Calculated properties

With r2SCAN ΔSCF on r2SCAN+rVV10 geometries, we obtain for a surface Hf atom (bonded to 4 O and 2 F, and to O of the adsorbate; 1.0 Å below the adsorbate-free surface's top heavy atom) beside intact adsorbed H2O on fluorinated monoclinic HfO$_2$(001) with 7.6 × 10¹⁴ bridging F atoms/cm² (at a coverage of 0.95/nm²) (remark: its lab check passed, but had no case like this; one of several forms of this termination; the surface is metastable, as it has a lower form; its calibration, in a metal, may not carry over; less sure for a transition metal in a compound) an E$_B$(Hf 4f7/2) (adsorbate-free surface E$_{vac}$ = 0, calibrated to one experimental line) of 22.76 eV.